DFT results

MgCp2 adsorbed on bare Pt(111), adsorbed as the whole molecule, 0.94 per square nanometre by vdW-DF2 (remark: partly dissociated, with a bond stretched by over 18%) => minimum Mg-Pt distance between adsorbate Mg and surface Pt 2.64 Å